{"formula": "CsMgTlF4", "sg": "I4mm, no. 107", "case": "neutral fluorine vacancy defect (2-fold site), 35-atom cell, chemical potentials of the pure elements", "xc": "GGA-PBEsol", "formation enthalpy [eV]": 5.28}
{"formula": "MnCo3Al2", "sg": "P-3m1, no. 164", "case": "gallium-on-aluminum substitution (site 3 of 3), 1 in every 12 substituted", "xc": "r2SCAN+rVV10", "density of states N(E) averaged over approximately E_F ± 0.4 eV [states/eV per atom]": 0.516, "spin polarization around the Fermi energy [%]": 35.06, "total magnetization of the cell [μB]": 27.11, "maximum local spin moment [μB]": 3.163}
{"formula": "Ni6AuIn4Bi", "sg": "P-6m2, no. 187", "case": "lead-on-indium substitution (site 2 of 3), 1 in every 12 substituted", "xc": "vdW-DF", "density of states N(E) averaged over approximately E_F ± 0.4 eV [states/eV per atom]": 0.563}
{"formula": "Sc2HfZr3Zn6", "sg": "I4mm, no. 107", "xc": "PET-MAD-S 1.6 (machine-learned potential)", "volume per atom [Å^3/atom]": 18.3}
{"formula": "Tl2ReBr6", "sg": "C2/m, no. 12", "case": "sheet, layer count 1", "xc": "vdW-DF2", "remark": "not the ground state", "maximum local spin moment [μB]": 2.277}
{"formula": "TaMoReS6", "case": "neutral Mo-on-S antisite (next to 1 Re and 2 Ta) in a sheet, 27-atom cell", "xc": "HSEsol", "remark": "doubtful", "conduction band minimum below the vacuum level [eV]": 4.57}
{"formula": "gadolinium(III) fluoride", "sg": "Pnma, no. 62", "case": "(010) surface, slab thickness = 10.4 Å", "xc": "GGA-PBEsol", "conduction band minimum below the vacuum level [eV]": 4.41}
{"formula": "Sc2PdPt8Bi", "sg": "Cm, no. 8", "case": "dopants close together", "xc": "r²SCAN", "shortest Pd···Pd pair distance d_min [Å]": 2.817}
{"formula": "Rb2ThSnS4", "sg": "P2/m", "case": "neutral Rb vacancy (site 1 of 2), 32-atom cell", "xc": "HSE", "theoretical largest spacing between adjacent energy levels near the Fermi level [eV]": 1.889, "theoretical occupied-unoccupied gap [eV]": 0.000}
{"formula": "Fe3Ni2", "sg": "Pmna, no. 53", "case": "(001) surface, slab thickness = 11.3 Å", "xc": "r2SCAN+rVV10", "remark": "doubtful: it includes the strain energy of another functional's geometry", "surface energy [J/m^2]": 2.56}
{"formula": "NaAlSi", "sg": "P4/nmm, no. 129", "case": "(100) surface, slab thickness = 6.2 Å", "xc": "r²SCAN", "vacuum work function [eV]": 3.88}
{"formula": "Sr4MoAlO8", "sg": "Cmmm, no. 65", "case": "neutral molybdenum self-interstitial, 28-atom host supercell", "xc": "BEEF-vdW", "remark": "doubtful: differences from other cells or methods may come from unequal k-meshes, smearings or other settings", "maximum local spin moment [μB]": 2.840}